Simulation summary

Task: estimate the HISS result for the point defect Ta$_{Zr}$ in rhombohedral Zr-Pd-Al compound Zr$_{2}$PdAl$_{3}$ [R$\bar{3}$m, #166] (1 in 8).
Answer: density of states N(E) averaged over approximately E$_{F}$ ± 0.4 eV 0.569 states/eV per atom

Task: estimate the DFT-PBEsol result for the point defect Na$_{Ta}$ in hexagonal tantalum germanide TaGe$_{2}$ [P6$_{2}$22, #180] (11.1% Na).
Answer: density of states N(E) averaged over approximately E$_{F}$ ± 0.4 eV 0.320 states/eV per atom

Task: estimate the r²SCAN+rVV10 result for tetragonal V-Co-Ga compound V$_{2}$CoGa [P4/mmm, #123].
Answer: density of states N(E) averaged over approximately E$_{F}$ ± 0.4 eV 1.032 states/eV per atom

Task: estimate the r²SCAN+rVV10 result for a neutral H interstitial in HfNbTi3C5 [R3m] (40-atom cell).
Answer: density of states N(E) averaged over approximately E$_{F}$ ± 0.4 eV 0.215 states/eV per atom